Computed values

Calculations on the band of the O-H stretch of hydrogen-bonded OH bonded to Si (the lower in wavenumber of 2 such; one mode per cell) at the reacting site after the step O-H* + RuCpEt(CO)2 → O-Ru(C5H5)(CO)2* + C2H6 on α-cristobalite SiO2(101) with 4.9 single silanols per nm² (1.6 nm² cell) with PBEsol (remark: not checked against measurements; the product may have lower forms) yield an out-of-plane IR intensity per cell of 35 km/mol.

Calculations on the band of the O-H stretch of OH bonded to Ga (one mode per cell) at the reacting site before the step O-H* + O-ZnEt* → (O)2Zn* + C2H6 (earlier: ZnEt2 binds at O-H and loses Et as C2H6) on a-InGaZnO4 with 6.9 surface OH sites per nm² (computational cell 1.2 nm² in area) with PBEsol (remark: not checked against measurements; one small patch, and a learned potential made the glass) yield an out-of-plane IR intensity per cell of 8.6 km/mol.

With rev-vdW-DF2, we obtain for the band of the rock of CH3 bonded to Al and Ru (the lower in wavenumber of 2 such; one mode per cell) at the reacting site after the step AlMe3 → AlMe2* + Me* on uncovered (0001) face of ruthenium (computational cell 1.0 nm² in area) (remark: not checked against measurements; the product may have lower forms) an out-of-plane IR intensity per cell of 3.1 km/mol.

With r²SCAN+rVV10, we obtain for the band of the symmetric Ge-H stretch of GeH3 bonded to Ge (one mode per cell) at the reacting site after the step GeH4(g) → GeH3* + H* (at two bonded surface atoms (bare Ge and bare Ge)) on Si(110) covered with hydrogen except at the reacting site (computational cell 1.3 nm² in area) (remark: not checked against measurements; the product may have lower forms) an out-of-plane IR intensity per cell of 44 km/mol.

With PBEsol, we obtain for the band of the antisymmetric N-C stretch of CH3 bonded to N (2 modes per cell) at the reacting site after the step N-H* + Hf(NMe2)4 → N-Hf(NMe2)3* + HNMe2 on (0001) face of beta-Si3N4 carrying 6.0 NH2 sites and 6.0 NH sites per nm² (computational cell 1.5 nm² in area) (remark: not checked against measurements; the product may have lower forms) an out-of-plane IR intensity per cell of 13 km/mol.